At the HSE06 level, Ba₄SbBr₅(110) [C2/m, monoclinic] (4.7 Å film) shows a specific surface energy of 0.26 J m-2.